Simulation summary

1. ZrTiNi (space group P4/nmm): GGA-PBEsol density of states within about 0.2 eV of the Fermi level 1.092 states/eV per atom, shear modulus (Hill average) 47.18 GPa, Young's modulus (Hill average) 127.1 GPa, elastic constant C11 207.3 GPa, elastic constant C12 91.16 GPa, elastic constant C13 118.2 GPa
2. niobium (Nb) (space group Fddd): optB88-vdW density of states within about 0.2 eV of the Fermi level 1.131 states/eV per atom, mean Fermi velocity 5.559 10⁵ m/s
3. Ta5Ru (space group Cmmm), uniaxial strain ε = +1.5% along [100]: optB88-vdW density of states within about 0.2 eV of the Fermi level 0.783 states/eV per atom
4. LaZn2Ge2 (space group C2/m): HSE12s density of states within about 0.2 eV of the Fermi level 0.318 states/eV per atom
5. Mn2CoIn (space group F-43m): AM05 (remark: not the ground state) density of states within about 0.2 eV of the Fermi level 0.896 states/eV per atom, mean Fermi velocity 2.622 10⁵ m/s, spin polarisation near the Fermi level -41.61 %, largest spin moment on one atom 3.309 μB
6. HfNb5Pd2 (space group Immm), +2% (100) biaxial strain: r2SCAN+SOC density of states within about 0.2 eV of the Fermi level 1.047 states/eV per atom, energy relative to the unstrained cell 4.839 meV/atom, mean in-plane stress, positive in tension 2.355 GPa
7. MgLa2Al (space group P4/mmm): GGA-PBEsol density of states within about 0.2 eV of the Fermi level 0.934 states/eV per atom, mean Fermi velocity 2.706 10⁵ m/s, Drude plasma energy (mean over directions) 3.193 eV, Drude plasma energy (in the basal plane) 2.987 eV, Drude plasma energy (along c) 3.569 eV, resistivity times mean free path, ρλ (mean over directions) 16.22 10⁻¹⁶ Ω m²
8. Zr2O (space group P-3m1): r²SCAN density of states within about 0.2 eV of the Fermi level 0.280 states/eV per atom, mean Fermi velocity 5.913 10⁵ m/s, shear modulus (Hill average) 97.21 GPa, Young's modulus (Hill average) 245.4 GPa, elastic constant C11 311.1 GPa, elastic constant C12 90.53 GPa
9. Rh2In3 (space group P-3m1), -2.4% uniaxial strain along [0001], other dimensions held: LDA density of states within about 0.2 eV of the Fermi level 0.627 states/eV per atom, energy relative to the unstrained cell 9.790 meV/atom, uniaxial stress, positive in tension -7.332 GPa
10. TiCu3Zn4 (space group P4/mmm): GGA-PBEsol density of states within about 0.2 eV of the Fermi level 0.510 states/eV per atom, shear modulus (Hill average) 50.55 GPa, Young's modulus (Hill average) 134.2 GPa, elastic constant C11 189.8 GPa, elastic constant C12 83.40 GPa, elastic constant C13 117.3 GPa
11. fluorite-type PtSn2 (space group Fm-3m): optB88-vdW density of states within about 0.2 eV of the Fermi level 0.388 states/eV per atom, mean Fermi velocity 8.732 10⁵ m/s
12. V3Cu2 (space group I4/mmm), P = 3 GPa: vdW-DF3-opt1 density of states within about 0.2 eV of the Fermi level 0.723 states/eV per atom
13. SnPbSi (space group P3m1): LDA density of states within about 0.2 eV of the Fermi level 0.102 states/eV per atom, shear modulus (Hill average) 28.32 GPa, Young's modulus (Hill average) 71.59 GPa, elastic constant C11 92.85 GPa, elastic constant C12 32.58 GPa, elastic constant C13 26.27 GPa
14. NbMn4Cd (space group F-43m), same cell size and shape as NbMn4In: LDA density of states within about 0.2 eV of the Fermi level 1.480 states/eV per atom, spin polarisation near the Fermi level 22.94 %, largest spin moment on one atom 0.300 μB
15. TaWTi2C4 (space group P3m1): GGA-PBEsol density of states within about 0.2 eV of the Fermi level 0.591 states/eV per atom
16. HfNb2N (space group P4/nmm), +2% (001) biaxial strain: HSE (remark: doubtful: the average over energy may be far from the value at the Fermi level itself, and can even change the other way) density of states within about 0.2 eV of the Fermi level 0.564 states/eV per atom
17. TaRhPt (space group Imm2): AM05 density of states within about 0.2 eV of the Fermi level 0.674 states/eV per atom, mean Fermi velocity 4.627 10⁵ m/s, Drude plasma energy (mean over directions) 5.211 eV, resistivity times mean free path, ρλ (mean over directions) 9.698 10⁻¹⁶ Ω m²
18. VFeCoAl (space group F-43m): TASK (remark: doubtful) density of states within about 0.2 eV of the Fermi level 0.588 states/eV per atom, mean Fermi velocity 2.903 10⁵ m/s, spin polarisation near the Fermi level 6.12 %, largest spin moment on one atom 1.766 μB
19. Nb2IrCo3 (space group R-3m), same cell size and shape as Zr2IrCo3: GGA-PBEsol density of states within about 0.2 eV of the Fermi level 1.586 states/eV per atom, spin polarisation near the Fermi level -12.75 %, largest spin moment on one atom 0.611 μB
20. TiFe2Co2Au (space group Imm2): LDA (remark: doubtful) density of states within about 0.2 eV of the Fermi level 0.853 states/eV per atom, spin polarisation near the Fermi level -40.30 %, largest spin moment on one atom 2.191 μB
21. TiTa2Al2 (space group P4/mbm): AM05 density of states within about 0.2 eV of the Fermi level 0.671 states/eV per atom
22. InGaAsSb (space group R3m): GGA-PBEsol density of states within about 0.2 eV of the Fermi level 0.111 states/eV per atom
23. TaRuIrCo (space group Pmmm): GGA-PBEsol density of states within about 0.2 eV of the Fermi level 0.853 states/eV per atom, mean Fermi velocity 3.966 10⁵ m/s, shear modulus (Hill average) 163.0 GPa, Young's modulus (Hill average) 416.0 GPa, Drude plasma energy (mean over directions) 5.534 eV, resistivity times mean free path, ρλ (mean over directions) 7.408 10⁻¹⁶ Ω m²
24. zinc blende cobalt mononitride, uniaxial strain ε = -1.5% along [110]: TM density of states within about 0.2 eV of the Fermi level 0.743 states/eV per atom, mean Fermi velocity 4.797 10⁵ m/s, energy relative to the unstrained cell 0.793 meV/atom, uniaxial stress, positive in tension -1.905 GPa
25. Ga2AlNSb2 (space group P3m1): LDA density of states within about 0.2 eV of the Fermi level 0.220 states/eV per atom
26. Mg3Hf4Zr2 (space group P-1), P = 4 GPa: AM05 density of states within about 0.2 eV of the Fermi level 0.600 states/eV per atom
27. TiNb4 (space group C2/m): r²SCAN density of states within about 0.2 eV of the Fermi level 1.376 states/eV per atom
28. platinum ditelluride (PtTe2) (space group P-3m1), under +2.25% shear between [1-100] and [11-20]: HSE density of states within about 0.2 eV of the Fermi level 0.310 states/eV per atom, mean Fermi velocity 5.410 10⁵ m/s, energy relative to the unstrained cell 2.249 meV/atom, shear stress 1.271 GPa
29. VPt2Se4Te2 (space group C2/m): optPBE-vdW density of states within about 0.2 eV of the Fermi level 0.578 states/eV per atom, spin polarisation near the Fermi level 65.08 %, largest spin moment on one atom 1.567 μB
30. titanium monotelluride (TiTe) (space group P-6m2): r²SCAN density of states within about 0.2 eV of the Fermi level 0.302 states/eV per atom, mean Fermi velocity 2.029 10⁵ m/s, shear modulus (Hill average) 62.70 GPa, Young's modulus (Hill average) 153.9 GPa, elastic constant C11 139.9 GPa, elastic constant C12 51.91 GPa
31. Lu2ZnC (space group P6_3/mmc): HSE (remark: doubtful: it relaxed to a cell whose proportions differ from the given one's by over 8%) density of states within about 0.2 eV of the Fermi level 0.600 states/eV per atom
32. Hf2MoN (space group Immm): N12 density of states within about 0.2 eV of the Fermi level 0.659 states/eV per atom, mean Fermi velocity 3.004 10⁵ m/s